Computed values

RbKPtSe2 (Imm2) by r²SCAN+rVV10 -> energy spacing of the two uppermost valence bands 0.63 eV
Y(HF)(BF4)2F (P21/m) by DFT (r2SCAN) -> energy spacing of the two uppermost valence bands 0.05 eV
Ag2ClSe (P21/c, No. 14) by DFT (r2SCAN) -> energy spacing of the two uppermost valence bands 0.64 eV
CoMnSiTi (F-43m, No. 216) by DFT (r2SCAN) -> energy spacing of the two uppermost valence bands 0.00 eV